DFT results

## fluorinated m-HfO2(-111) with 18.3 F/nm², reaction Hf(acac)3* + F* → Hf vacancy + HfF(acac)3(g) at a top Hf atom (originally bonded to 6 F; already out on the surface, 6.3 Å from its lattice site), after surface restructuring, in a cell of 1.31 nm²
ωB97M-V//r²SCAN+rVV10 results
remark: not checked against measurements; crowded by its periodic images; the surface has many rebuilt forms, and lower ones may exist; the surface is metastable, as it has a lower form
energy to desorb the etch product: 4.27 eV

## MnCl2 surface with (10-14) orientation, reaction Mn(NMe3)2* + 2 Cl* → Mn vacancy + MnCl2(NMe3)2(g) at a top Mn atom (originally bonded to 5 Cl), periodic surface cell, 1.58 nm² in area
ωB97M-V//r²SCAN+rVV10 results
remark: not checked against measurements; a state may be metastable
energy to desorb the etch product: 2.30 eV